When O/Rh/Ir/Rh(111) at +1% strain is calculated with BEEF-vdW (VASP, free layers: 2, k points: 12, layers: 4), the adsorption energy ΔE_O at θ = 1/4 ML is -1.82 eV and the adsorption energy E_ads of the O added between 1/4 and 1/2 ML is -1.43 eV.

When C for Ge in plane 4 (site 3, with 2 Ge and 2 Si as neighbours) at a contact of amorphous Ti0.50(Si,Ge)0.50 on Si0.5Ge0.5, sample 1 is calculated with HSE06 with spin–orbit coupling, the dopant segregation energy referenced to the bulk is 0.08 eV and the electron barrier height shift is 0.061 eV.

When a Σ5(310) grain boundary in Mo with C in hole 1 and C in hole 3 and S for its roomy atom, in a 3-fold cell is calculated with LDA (CP2K, on a learned potential's structure, mesh ang: 28, transmission mesh ang: 130), the specific resistance is 1.079 fΩ m².

When In substituting for Ge in plane 3 (site 3, 2 Ge and 2 Si neighbors) at the a-Ti0.50(Si,Ge)0.50/Si0.5Ge0.5 interface, sample 10 is calculated with HSE06 (VASP, unrelaxed, spin orbit: False), the dopant segregation energy referenced to the bulk is -0.69 eV and the electron barrier height shift is 0.469 eV.

When oxygen adsorbed on Re(0001) strained by +3% is calculated with RPA (VASP, free layers: 3, layers: 6), the adsorption energy ΔE_O at θ = 1/4 ML is -3.93 eV.

We ran r2SCAN on a Σ17(530) grain boundary in Mo with O in hole 1 and found that its energy of segregation per defect is -2.34 eV, its grain boundary excess energy is 0.78 J m-2, its grain boundary excess volume is 0.435 Å and its specific resistance is 1.013 fΩ m².

We ran HSE06 with spin–orbit coupling on arsenic incorporated on the silicon site surrounded by 1 Ti, 1 Ge and 2 Si (plane 1, site 1) in sample 3 of Si0.5Ge0.5 contacted with amorphous Ti0.50(Si,Ge)0.50 and found that its dopant segregation energy referenced to the bulk is -1.40 eV and its electron barrier height shift is -0.063 eV.

We ran r²SCAN (VASP, relaxed, force limit: 0.015) on the Si jump via Si³⁺-O-Si⁴⁺ in Si(110)/SiO2 interface model D strained by -3.0% (across 7, Si-O-Si angle 127°) and found that its formation energy (reference: atom in c-Si) is 4.66 eV.

When a Σ27(552) grain boundary in Mo with its roomy atom taken out is calculated with r2SCAN, the energy of segregation per defect is -0.292 eV, the grain boundary excess energy is 3.465 J m-2 and the grain boundary excess volume is 0.680 Å.

We ran HSE06 (CP2K, on relaxed structures, basis: TZVP, mesh: 1, spin orbit: False) on Si hopping along O-Ir(for Si⁴⁺)-O at a Si(110)/SiO2 interface, model D (around 29: Si-O-Si 158° and 144°) and found that its ΔE of the hop is -1.01 eV.

We ran r2SCAN on Al_Si at the a-Ti0.33Si0.67/Si contact (sample 4, plane 1, site 3, neighbours: 1 Ti, 3 Si) and found that its change in volume relative to the undoped structure is 4.57 Å³, its residual energy after dopant removal is 0.00012 eV and its magnitude of the volume change remaining once the dopant is removed is 0.025 Å³.

When O/Re/Tc/Re(0001) at -2% strain is calculated with r²SCAN (our DFT code), the adsorption energy ΔE_O at θ = 1/4 ML is -3.71 eV and the ΔWF at 1/4 ML coverage is 0.22 eV.

When O hopping along O-Sn(for Si⁴⁺)-O in amorphous SiO2, model A (around 49: Si-O-Si 131° and 146°) at -2.2% strain is calculated with r²SCAN (VASP, on a learned potential's structure, spin orbit: False), the E_mig is 0.94 eV.

When the C-doped Ru (11-24) grain boundary (dopant at interstitial position 3, cell enlarged 4-fold) is calculated with LDA (SIESTA, on a learned potential's structure, single-ζ), the specific resistance is 0.64 fΩ m².

When the insertion reaction of Al(CH3) with the H3CH2Si–SH σ bond is calculated with CCSD(T) (Psi4, basis: cc-pV(T+d)Z), the overall reaction energy is -162.25 kJ/mol.

We ran r²SCAN (VASP, unrelaxed, k points: 2) on B for Si in plane 3 (site 2, with 2 Ge and 2 Si as neighbours) at a contact of amorphous Ti0.62(Si,Ge)0.38 on Si0.5Ge0.5, sample 1 and found that its dopant segregation energy referenced to the bulk is -0.19 eV and its electron barrier height shift is 0.429 eV.

We ran LDA (CP2K, unrelaxed, basis: double-ζ polarised, grid ry: 600, mesh ang: 24, reach ang: 12, transmission mesh ang: 130) on a (20-21)-plane grain boundary in elemental Ru and found that its specific resistance is 0.484 fΩ m².

We ran PET-MAD (a learned potential) on a Σ5 (100) twist boundary in copper with carbon occupying interstice 1 and sulfur replacing the host atom at the compressed site and found that its energy of segregation per defect is -0.51 eV and its grain boundary excess volume is 0.814 Å.

When the Cu Σ17(410) GB (form II) is calculated with PET-MAD (a learned potential), the grain boundary excess energy is 1.217 J m-2 and the grain boundary excess volume is 0.255 Å.

When Ga for Si in the film (site 1, with 4 Ti and 3 Si as neighbours) at a contact of amorphous Ti0.50Si0.50 on Si, sample 3 is calculated with a tunnelling model on HSE06 with spin–orbit coupling, the log₁₀[ρc/(Ω cm²)] is -7.97.

We ran the mean of r²SCAN and BEEF-vdW on oxygen on Th(111) at -3% strain and found that its adsorption energy ΔE_O at θ = 1/4 ML is -5.23 eV, its adsorption energy E_ads of the O added between 1/4 and 1/2 ML is -5.18 eV, its ΔWF at 1/4 ML coverage is 0.00 eV, its wavenumber of the perpendicular mode of adsorbed O at 1/4 ML is 337 cm-1 and its surface–subsurface layer swap energy with adsorbed O is 0.00 eV atom⁻¹.

We ran r²SCAN (PySCF, basis: jun-cc-pV(Q+d)Z) on the insertion of BF into H3Ge-OH and found that its insertion barrier ΔE‡ is -3.60 kJ/mol.

We ran BEEF-vdW (Quantum ESPRESSO) on oxygen on a monolayer of Rh on Os on Ru(0001) at +3% strain and found that its adsorption energy ΔE_O at θ = 1/4 ML is -1.82 eV and its ΔWF at 1/4 ML coverage is 0.61 eV.

When P-doped a-Ti0.50(Si,Ge)0.50/Si0.5Ge0.5 contact sample 7 (dopant on Si site 1, plane 4, coordination: 3 Ge + 1 Si) is calculated with r2SCAN, the change in volume relative to the undoped structure is -0.114 Å³, the residual energy after dopant removal is 0.00079 eV and the magnitude of the volume change remaining once the dopant is removed is 0.019 Å³.

We ran BEEF-vdW (Quantum ESPRESSO) on O2 on Pd(111), with oxygen at 3/8 ML, away from the pair and found that its O2 dissociation barrier is 0.61 eV, its dissociative ΔE_ads of O2 is -0.19 eV and its Φ before O2 adsorption is 6.36 eV.

When a Σ3(112) grain boundary in Rh with O at interstitial site 2 is calculated with r²SCAN (our DFT code, on a learned potential's structure, mesh ang: 32), the energy of segregation per defect is -0.52 eV.

When B_Si at the a-Ti0.50Si0.50/Si contact (sample 13, plane 1, site 4, neighbours: 3 Ti, 3 Si) is calculated with HSE06 with spin–orbit coupling, the dopant segregation energy referenced to the bulk is -1.36 eV and the electron barrier height shift is 0.171 eV.

We ran ωB97M-V (PySCF, def2-TZVPD) on the insertion reaction of AlH with the H3Si–SH σ bond and found that its binding energy of the pre-reaction complex is 33.92 kJ/mol.

We ran r²SCAN (VASP, relaxed, arrangements: 3) on As hopping along Ge(for Si³⁺)-NH(for O)-Si⁴⁺ at a Si(111)/SiO2 interface, model A (across 33: Si-O-Si 149°) at -2.5% strain and found that its ΔE of the hop is 1.11 eV.

We ran HSE06 (VASP, on a learned potential's structure, spin orbit: False) on Ge hopping along O-Si⁴⁺-O at a Si(110)/SiO2 interface, model D (around 8: Si-O-Si 127° and 136°) at -3.0% strain and found that its formation energy (reference: atom in c-Si) is 4.35 eV.

When oxygen on Hf(0001) at -3% strain is calculated with r²SCAN (VASP, free layers: 3, k points: 12, layers: 6, spin orbit: False), the adsorption energy ΔE_O at θ = 1/4 ML is -6.46 eV, the adsorption energy E_ads of the O added between 1/4 and 1/2 ML is -6.22 eV and the differential adsorption energy of oxygen on going from 1/2 to 1 monolayer is -5.38 eV.

We ran LDA (VASP, on a learned potential's structure, mesh ang: 32) on a Σ3 (110) twist boundary in molybdenum with sulfur replacing the host atoms at both the large-volume and the small-volume site and found that its energy of segregation per defect is -1.00 eV and its grain boundary excess energy is -0.91 J m-2.